[r2SCAN meta-GGA] NaNiUS3 (Cmcm): nearest neighbours (Ni–S) = 2.25 Å, nearest neighbours (U–S) = 2.68 Å, nearest neighbours (Na–S) = 2.98 Å
[r2SCAN+rVV10] AgSeH (Aem2, No. 39): nearest neighbours (H–Se) = 1.47 Å, nearest neighbours (Ag–Se) = 2.52 Å
[r2SCAN meta-GGA] Mg2HgCdS4 (I-42m, No. 121): nearest neighbours (Mg–S) = 2.45 Å, nearest neighbours (Cd–S) = 2.54 Å, nearest neighbours (Hg–S) = 2.57 Å
[r2SCAN meta-GGA] Ca2RhIr3 (R-3m, No. 166): nearest neighbours (Ir–Ir) = 2.64 Å, nearest neighbours (Rh–Ir) = 2.68 Å, nearest neighbours (Ca–Rh) = 3.10 Å
[r2SCAN+rVV10] C13H18N4O2 (P-1, No. 2): nearest neighbours (C–H) = 1.08 Å, nearest neighbours (C–O) = 1.21 Å, nearest neighbours (C–N) = 1.34 Å, nearest neighbours (N–N) = 1.35 Å
[r2SCAN+rVV10] Cs3K2AgCl6 (C2/m, No. 12): nearest neighbours (Ag–Cl) = 2.85 Å, nearest neighbours (K–Cl) = 3.11 Å, nearest neighbours (Cs–Cl) = 3.36 Å
[r2SCAN+rVV10] BiInS2 (R3m, No. 160): nearest neighbours (Bi–S) = 2.76 Å, nearest neighbours (In–S) = 2.92 Å
[r2SCAN+rVV10] Sn6SbTe3Se2 (C2/m, No. 12): nearest neighbours (Sn–Se) = 2.99 Å, nearest neighbours (Sn–Sb) = 3.03 Å, nearest neighbours (Sn–Te) = 3.09 Å